First-principles data

At the LDA on r2SCAN+rVV10 geometries level, an m-Hf0.5Zr0.5O2 (-111) slab in vacuum (P21/c, 8 cation layers) (Hf and Zr in alternate planes, bare) (remark: not checked against measurements) shows a surface energy (mean of both faces) of 1.34 J/m2, an energy relative to the bulk monoclinic (P21/c) phase of 229.8 meV per cation and a magnitude of the difference between its faces' vacuum levels of 0.03 eV.